DFT results

1. MoVS3Te (P3m1), +2.4% biaxial strain in the (0001) plane, other dimensions held: PBE+D3(BJ) magnetization M 0.11 μB per atom
2. Ca$_2$HfZrO$_6$ (P4/mmm): HSE06@PBE calculated band gap 5.34 eV